crystal	space group	functional	calculated smallest direct band-gap energy E<sub>g</sub>,dir [eV]
Li3CuO2	P42/mnm	hybrid DFT (HSE06)	4.50
NaMn<sub>2</sub>O<sub>4</sub>	Pmmn	r²SCAN+U	1.21